Within PET-OMat-S (machine-learned potential), Y3Mn3Zn2N2 (R-3m) is found to have a lowest optical phonon at the zone centre (negative if imaginary) of -59.03 cm⁻¹. NaCuSe (P6_3/mmc, No. 194) was studied in WC, where its lowest optical phonon at the zone centre (negative if imaginary) equals 48.64 cm⁻¹. Co5RuCu (I4mm) was studied in SevenNet-0 (machine-learned potential), where its lowest optical phonon at the zone centre (negative if imaginary) equals 54.09 cm⁻¹. In4NP2Sb (Pm, No. 6) was studied in PET-MAD-S 1.6 (machine-learned potential), where its lowest optical phonon at the zone centre (negative if imaginary) equals 42.54 cm⁻¹. B4NPAs2 (P-4m2, No. 115) was studied in GFN1-xTB (tight binding), where its lowest optical phonon at the zone centre (negative if imaginary) equals -112.9 cm⁻¹. C26H10F4S4 (P21/c) (at 1.5 GPa) was studied in r2SCAN+D3(BJ), where its lowest optical phonon at the zone centre (negative if imaginary) equals 24.41 cm⁻¹. Ni5Cu2Al7 (Cmmm) was studied in PET-OMat-S (machine-learned potential), where its lowest optical phonon at the zone centre (negative if imaginary) equals 46.60 cm⁻¹. C10H10O4Te2 (P-1) was studied in rVV10, where its lowest optical phonon at the zone centre (negative if imaginary) equals 52.24 cm⁻¹. Within EAM (force field), Pt3Ag5 (Cmmm, No. 65) is found to have a lowest optical phonon at the zone centre (negative if imaginary) of 63.94 cm⁻¹. ordered Ta2Al0.5Ga0.5 (Cmmm, No. 65) was studied in PET-OMat-S (machine-learned potential), where its lowest optical phonon at the zone centre (negative if imaginary) equals 65.58 cm⁻¹. Within HSE06, Cu3In2Sn3 (R-3m, No. 166) (remark: doubtful: it relaxed to a cell whose proportions differ from the given one's by over 8%) is found to have a lowest optical phonon at the zone centre (negative if imaginary) of -60.47 cm⁻¹. Within MACE-MPA-0 (machine-learned potential), ErMoO4 (I41/amd) is found to have a lowest optical phonon at the zone centre (negative if imaginary) of 46.65 cm⁻¹.